First-principles data

RPBE on r2SCAN geometries gives hafnium in place of an tantalum atom in amorphous Ir45Ta55 (mean across local environments, one per site) (remark: not checked against measurements; a learned potential made the glass; only 2 sites gave a value) a substitution energy with bulk Hf and bulk Ta as reference states of 0.19 eV. r2SCAN+rVV10 predicts that Cd-doped layered hexagonal ZnO (8.33% of cation sites, layers held flat) (lattice-matched in plane to wurtzite (0001), biaxially strained by +2%, one SQS supercell (Zn44Cd4O48)) has a CN_eff(Zn) of 3.5, an average length of bonds to Zn of 1.929 Å, a CN_eff(Cd) of 4.3, an average length of bonds to Cd of 2.159 Å, a CN_eff(O) of 3.4 and an average length of bonds to O of 1.939 Å. HSE06 ΔSCF on r2SCAN+rVV10 geometries predicts that a Si atom (bonded to 3 O and C) of intact adsorbed (3-aminopropyl)triethoxysilane on amorphous Al2O3 with 7.2 OH per nm² (coverage 0.45 per nm²) (remark: its lab check passed, but had no case like this; one small patch, and a learned potential made the glass; the surface is metastable, as it has a lower form) has a BE(Si 2p3/2) relative to E_vac of the surface prior to adsorption (single-line experimental calibration) of 107.19 eV. r2SCAN+rVV10//rev-vdW-DF2 gives the reaction HCl* → Cl* + H* on Ru/Si-terminated CsCl-type RuSi(110) precovered with 3.1 Cl per nm² (slab cell with a surface area of 0.97 nm²) (remark: the same calculation in rev-vdW-DF2 missed its lab check on clean surfaces' barriers) a reverse activation barrier from the separately adsorbed products of 1.15 eV and a change in transition-state energy from the clean surface, with both energies relative to the gas of -0.03 eV. r2SCAN on r2SCAN+rVV10 geometries gives a C atom (in CO; bonded to O, and to C and Si of the surface) of reacted CO (turned into C2H3O (with CH3 from the slab, on Si)) on amorphous SiO2 with surface densities of 2.1 OSi(CH3)3 and 2.1 OH per nm² (adsorbed at a surface density of 0.69 × 10¹⁴ per cm²) (remark: one small patch, and a learned potential made the glass; the surface is metastable, as it has a lower form; other products may be lower) a ground-state partial charge on C from Bader analysis of 0.39 e. DFT-PBEsol predicts that a Si substitutional on Zr in m-zirconia (neutral charge state, relaxed off-site Si configuration) has a 7th shortest Si···O contact distance among O atoms adjacent to Si or to its initial position of 2.92 Å and a stretching constant k(Si–O) for the 7th nearest O among atoms neighboring Si or its starting site of -1.2 eV/Å². PBE0-D3(BJ)/SMD//B3LYP-D4 predicts that the reaction in water in which H2O2 oxidizes the Si–H bond of Si(SiH3)3–H (a molecular model of silicon) (1 explicit waters beyond the reactants, c(etchant) = 1 mol/L, multistep oxidation) (remark: this method missed its lab check; the change with temperature is unreliable) has a common logarithm of the transition-state theory (TST) rate per bond per second in 1 molar etchant at 80 °C of -10.5. DFT-HSE06 gives a Cd substitutional on Sn in rutile tin dioxide (minimum-energy configuration at every charge state) (remark: the supercell may bias an open shell's anisotropy; not checked against measurements) a variation in defect formation energy with Fermi level at the top of the valence band, charge state -1, isotropic volume change of -1.5% of 132 meV, a variation in defect formation energy with Fermi level at the top of the valence band, charge state -1, isotropic volume change of +1.5% of -152 meV, an E_form(ε_biax = -2%) − E_form(ε_biax = 0), (001) plane, q = -1, EF = EV of 126 meV, an E_form(ε_biax = +2%) − E_form(ε_biax = 0), (001) plane, q = -1, EF = EV of -296 meV, a formation energy change ΔE_form at the VBM for defect charge -1 (uniaxial stress ∥ [100], -1% strain) of 22 meV and a formation energy change ΔE_form at the VBM for defect charge -1 (uniaxial stress ∥ [100], +1% strain) of -27 meV. r2SCAN+rVV10 on rescaled PBEsol geometries gives the crystal surface cut parallel to the (7 5 -1) plane of rhodium [Fm-3m] (off-cut from (110), not reconstructed) (remark: not checked against measurements; run without spin, though a magnetic state lies lower) a surface energy of 3.10 J m⁻². r2SCAN+rVV10//rev-vdW-DF2 predicts that MoBr4 on Si-terminated tetragonal MoSi2(112) with 4.0 N(CH3)2 nm⁻² preadsorbed (slab cell with a surface area of 1.24 nm²) (remark: the same calculation in rev-vdW-DF2 missed its lab check on clean surfaces; an adsorbed state may be short-lived) has an adsorbate binding energy (negative = attractive) of -0.64 eV. HSE06 on r2SCAN geometries gives an In atom (bonded to 5 O and 1 H; to 5 O without the defect; 2.28 Å from the defect) at interstitial H (charge -1; as H on metal; nearest metals Ga at 1.6 Å, In at 2.3 Å, In at 2.9 Å, In at 3.5 Å and In at 3.6 Å) in amorphous In-Ga-O with In:Ga = 2:1 (remark: such values missed their lab check, which had only other elements; a learned potential made the glass; usually not the lowest form at this charge; includes a lasting rearrangement of the glass; the sign means little, as η is near 1) a nuclear quadrupole interaction constant C_Q(¹¹⁵In) of 293 MHz. DFT-r2SCAN gives an O atom (bonded to 4 Zn; 3.78 Å from the defect) at interstitial H (charge +1; as a hydroxyl; nearest metals Zn at 2.3 Å, Zn at 2.4 Å, Zn at 2.4 Å, Ga at 2.6 Å and Zn at 3.1 Å) in amorphous Ga-Zn-O with Ga:Zn = 1:5 (remark: such values missed their lab check; a learned potential made the glass; includes a lasting rearrangement of the glass) an electric quadrupole coupling constant C_Q of the O-17 nucleus of -1.45 MHz and an electric field gradient asymmetry parameter of 0.71. ωB97M-V/SMD//B3LYP-D4 predicts that the first transition state in the aqueous cleavage of the Si-O bond of Si(OH)2-O in the ring Si(OH)2O(SiH2O)4 (a cluster model of SiO2) by OH⁻ with N(CH3)4⁺ (3 further explicit waters, etchant at 1 mol/L, its parts already together, associative path; at this point: Si-O forms and H transfer) has a Si(central)–O(leaving) Wiberg index of 0.63, an IAO partial charge of the central Si of 1.89 e, an IAO charge on the leaving O of -1.02 e and a Wiberg bond order (WBO) of the forming silicon–oxygen bond of 0.19. DFT (LDA) gives polar orthorhombic (Pca21) ZrO2 with Sr on 6.25% of the cation sites and compensating vacancies on 3.12% of the O sites ((111) film at -2% biaxial strain, one quasi-random Zr30Sr2O62 cell, uniform polarization reversal with oxygen crossing the cation planes, through Pbcm) (remark: the same calculation in r2SCAN+rVV10 missed its lab check; real films switch at far lower fields) an intrinsic coercive field from the maximum slope of the switching path, forward of 13.3 MV/cm and an intrinsic coercive field from max. dE/dP along the path, backward switching of 15.9 MV/cm. r2SCAN ΔSCF gives the complex formed by a F interstitial defect and a Sc substitutional on Si in 4H-silicon carbide (4H polytype, charge -2, on the Si site with 4 C at 1.88 to 1.89 Å, atom: F with 3 Si at 1.90 to 2.06 Å, 1 Sc at 2.21 Å and 6 C at 2.25 to 2.42 Å, part of the defect) (remark: such values missed their lab check, which had only other elements) a ΔEB(F 1s) relative to F_C (q = +1) of -3.25 eV, an initial-state contribution to the F 1s core-level shift relative to substitutional F on the C site in charge state +1 of -3.21 eV and a core-hole screening contribution to the F 1s binding-energy shift with respect to substitutional F_C with charge +1 of -0.04 eV. rev-vdW-DF2 gives the reaction Zr(CH3O)(MeCp)2(CH3)* → Zr(CH3O)(MeCp)2(CH2)* + H* on Al-terminated D023-ZrAl3(110) (remark: this method missed its lab check) a reaction barrier measured from the adsorbed reactant of 0.66 eV and an ETS relative to the gas-phase reactant of -0.65 eV. DFT-PBEsol predicts that a 6-atom Mo cluster on θ-TaN(0001) with a full layer of NH in the sites of the next N (remark: an idealized termination; the same calculation in r2SCAN+rVV10 missed its lab check; reactions weren't searched for, so a lower one may exist) has an energy of a surface-bond-breaking form relative to the ground-state intact form of -5.75 eV. DFT-r2SCAN gives interstitial O near the interface of amorphous Al2O3 on amorphous InGa3Zn2O8 (5.8 Å into the amorphous InGa3Zn2O8 from interface 1, bonded to 1 O at charge +2, bonded to 1 Ga + 2 In + 1 Zn at charge -2, Fermi level at the VBM of amorphous InGa3Zn2O8, against O2 molecules) (remark: one site in one model; the defect moves or rebonds away from this site; not checked against measurements) a formation energy (q = 0) of 0.79 eV. r2SCAN+rVV10 gives one HCl molecule in GeS2 in non-crystalline form (at the TS, bottleneck of one cell, d(center–nearest atom) = 2.56 Å in the unperturbed host, guest–host d_min = 1.97 Å for H···S) (remark: a learned potential made the glass; for the intact gas, which may also react with the glass) a guest harm. vib. freq. (highest, glass fixed) of 2280 cm⁻¹, a 2nd highest harmonic frequency of the guest (host atoms fixed) of 530 cm⁻¹, a harmonic vibrational frequency of the guest's 3rd highest mode with the glass atoms frozen of 460 cm⁻¹, a guest harm. vib. freq. (4th highest, glass fixed) of 190 cm⁻¹ and a guest harm. vib. freq. (5th highest, glass fixed) of 160 cm⁻¹. r2SCAN+rVV10 gives the etch step *Ga + *OH + HI(g) → *Ga-I + H2O(g) (HI turning OH into H2O) on hydroxylated (010) surface of β-Ga2O3, with terminal and bridging OH at 5.8 and 5.8 nm⁻² respectively (A_cell = 1.37 nm²) a theoretical thin-slab energy gap before the reaction step, taking surface states into account of 3.40 eV and a theoretical thin-slab E_gap incl. surface states after reaction and desorption of any volatile product of 2.29 eV. DFT-r2SCAN predicts that a substrate-free layer, 0.67 nm thick, parallel to the (10-11) plane of titanium [P63/mmc] (6 atomic layers, both surfaces Ti-terminated and cleaved 0.37 Å above the next layer, T = 300 K, transport along [11-2-3]) (remark: not checked against measurements; magnetic here, unlike the bulk, perhaps spuriously; functionals differ widely on its moments; very sensitive to the Fermi level) has a ballistic electrical conductance per unit width with a rigid -0.2 eV shift of the Fermi level of 3.72 G₀/nm, a ballistic electrical conductance per unit width with a rigid -0.1 eV shift of the Fermi level of 3.34 G₀/nm, a ballistic electrical conductance per unit width with a rigid +0.1 eV shift of the Fermi level of 1.40 G₀/nm and a ballistic electrical conductance per unit width with a rigid +0.2 eV shift of the Fermi level of 1.10 G₀/nm. DFT-HSE06 predicts that substitutional nitrogen (N_O) with additional hydrogen near the a-Al2O3/a-InGaZnO4 heterointerface (d_int = 2.5 Å (in a-InGaZnO4, from interface #1)) (remark: one site in one model; the passivant doesn't stay bonded at the defect) has a total spin magnetization in charge state +4 of 0.00 Bohr magnetons. r2SCAN+rVV10 predicts that the reaction N-H* + Si3H8 → N-SiH2(SiH3)* + SiH4 (first ligand exchange) on NH2/NH-terminated β-Si3N4(0001) (6.0 and 6.0 nm⁻², respectively) (A_cell = 1.50 nm²) has a newly formed Si–N bond distance in the final state of 1.71 Å. rev-vdW-DF2 gives CH3OH* → CH3O* + H* on Ru(0001) with 3.1 nm⁻² of preadsorbed N,N'-dimethylacetamidinate (1.59 nm² cell, Me-amd: N,N'-dimethylacetamidinate) (remark: this method missed its lab check on clean surfaces' barriers; it binds differently on the clean surface; the clean surface's cell may differ in width) a change in transition-state energy from the clean surface, with both energies relative to the gas of 0.42 eV.